Formula & Space group & System & Theory & Result & lab value \\
\hline
monoclinic Na2Mn(SO4)2 & C2/c & - & r²SCAN+U & ΔH_f -1.96 eV per atom & Na2Mn(SO4)2 (phase not stated): formation enthalpy = -585.5 kcal/mol, or -1.953 eV/atom (298 K) \\
ThTaN3 & Pnma & - & r²SCAN+rVV10 & ΔH_f -1.78 eV per atom & - \\
triclinic Ag2W2O7 & P-1 & - & r²SCAN+rVV10 & B_0 78 GPa & - \\
hexagonal Mn3N & P6_322 & face: (0 0 1) & r²SCAN+rVV10 & surface energy of the most stable (001) termination 1.85 J/m2; work function of the most stable (001) termination 4.55 eV & - \\
triclinic Sc6Hf30N24H & P1 & ISPIN = 1 & DFT (r2SCAN) & cell volume per atom 13.6 Å³ per atom & - \\
monoclinic LiCa2Ge2 & C2/m & - & DFT (r2SCAN) & magnetic moment 0.00 Bohr magnetons per atom & - \\
orthorhombic FeCo3Ge & Cmcm & (151) slab & DFT (r2SCAN) & work function 4.73 eV & - \\
orthorhombic Ni5ZrO4(BO3)2 & Pnma & - & hybrid DFT (HSE06) & calculated energy gap 4.54 eV & - \\